{"compound": "diamond cubic Si", "space_group": "Fd-3m, no. 227", "system": "Li substitutional, under the most favourable growth conditions for the dopant, Δμ_Li = -0.42 eV and Δμ_Si = 0 eV relative to the elemental phases", "method": "r2SCAN with HSE06 band edges", "remark": "an unsure finite-size correction; not checked against measurements", "formation energy (charge -3, Fermi level at VBM) [eV]": 7.07}
{"compound": "gaseous TeCl(OMe)", "system": "name: chloro(methoxo)tellurium", "method": "ωB97M-V//ωB97X-D3(BJ)", "Te 5p AO contribution to the ionized MO (vertical ionization) [%]": 82, "Cl 3p AO contribution to the ionized MO (vertical ionization) [%]": 11, "O 2p AO contribution to the ionized MO (vertical ionization) [%]": 4, "rms radius of the hole orbital for vertical ionization [Å]": 1.7}
{"compound": "AlI* → Al* + I* on Al3Sc(111) (Al/Sc termination)", "method": "RPBE//rev-vdW-DF2", "forward activation barrier from the adsorbed reactant [eV]": 0.33, "energy of the activated complex relative to the reactant in the gas phase [eV]": -1.53}
{"compound": "one cobalt atom on an unsupported, defect-free monolayer of 1T-ZrS2", "system": "at the saddle point for penetration through the sheet", "method": "r2SCAN+rVV10", "vertical distance from the sheet midplane [Å]": 0.13, "q_Bader(Co) [e]": 0.18, "Hirshfeld spin moment of Co [Bohr magnetons]": 1.08, "N↑ − N↓ [Bohr magnetons]": 1, "nearest-neighbor Co–S distance [Å]": 2.12, "nearest-neighbor Co–Zr distance [Å]": 2.36}